Calculations on Li2Si (space group R-3m) with r2SCAN yield a formation energy of -0.2 eV/atom. With r²SCAN+rVV10, we obtain for K2NaSbS4 (space group No. 121) a formation energy of -1.0 eV/atom. Calculations on LaHfZr4GeNbO16 (space group P21) with r2SCAN yield a formation energy of -3.4 eV/atom. With r2SCAN, we obtain for YRuBeB (space group No. 33) a formation energy of -0.5 eV/atom. With r²SCAN+rVV10, we obtain for ordered Hf0.5Zr0.5Se (space group No. 187) a formation energy of -1.5 eV/atom. Calculations on Ni3Ga3Al (space group No. 160) with r2SCAN yield a formation energy of -0.4 eV/atom. With r²SCAN+U, we obtain for Ag2CoIO6 (space group R3) a formation energy of -0.6 eV/atom. With r2SCAN, we obtain for MgPtO3 (space group No. 12) a formation energy of -1.5 eV/atom. With r²SCANh, we obtain for BaZn2N2 (space group I41/amd) a formation energy of -0.4 eV/atom. Calculations on CaNi2O4 (space group No. 11) with r2SCAN yield a formation energy of -1.7 eV/atom. Calculations on Cs2AlTe2I (space group No. 119) with r2SCAN yield a formation energy of -1.2 eV/atom. Calculations on NdCuO3 (space group Pnma) with r²SCAN+U yield a formation energy of -2.2 eV/atom. With PBEsol, we obtain for HgPt2O6 (space group No. 58) a formation energy of -0.3 eV/atom. Calculations on KMo2O4 (space group No. 2) with HSE06 yield a formation energy of -1.9 eV/atom. With r2SCAN, we obtain for NaZnGa3As2Se2 (space group No. 156) a formation energy of -0.7 eV/atom. In the lab, Gd2O3 (phase not stated) shows a formation enthalpy of -1816 kJ/mol (from heat of combustion of Gd metal, per Gd atom). With r2SCAN, we obtain for Gd2O3 (space group No. 12) a formation energy of -3.7 eV/atom. With HSE06+D3, we obtain for NaGaSn3 (space group No. 62) a formation energy of -0.1 eV/atom. Calculations on NbV2O7 (space group No. 205) with r2SCAN yield a formation energy of -2.7 eV/atom. Calculations on GeSi4Se6 (space group F-43m) with r2SCAN yield a formation energy of -0.4 eV/atom. Calculations on RbCrN2 (space group Fd-3m) with PBEsol yield a formation energy of -0.6 eV/atom. Calculations on NbS (space group No. 187) with r2SCAN yield a formation energy of -1.1 eV/atom. Calculations on RbZnP (space group Cmce) with r²SCAN+rVV10 yield a formation energy of -0.5 eV/atom. Calculations on BeB6C (space group No. 12) with r2SCAN yield a formation energy of -0.2 eV/atom. Calculations on ZnIrTe (space group No. 216) with r²SCAN+rVV10 yield a formation energy of -0.1 eV/atom. With r2SCAN, we obtain for TlBaAl3O6 (space group No. 215) a formation energy of -2.9 eV/atom. Calculations on MnAl6C5 (space group No. 13) with r2SCAN yield a formation energy of -0.1 eV/atom. Calculations on AlV(BO3)2 (space group No. 148) with r²SCAN+U yield a formation energy of -2.8 eV/atom. Calculations on Ba2LaMoO6 (space group No. 12) with r²SCAN+U yield a formation energy of -3.0 eV/atom. Calculations on HoIr3O6 (space group No. 12) with r2SCAN yield a formation energy of -1.4 eV/atom. Calculations on Sr2Pb (space group No. 62) with HSE06 yield a formation energy of -0.6 eV/atom. With r2SCAN, we obtain for Na2BaCd4 (space group No. 139) a formation energy of -0.2 eV/atom. Calculations on Hg4ZnAs2I4 (space group No. 82) with r²SCAN+rVV10 yield a formation energy of -0.3 eV/atom.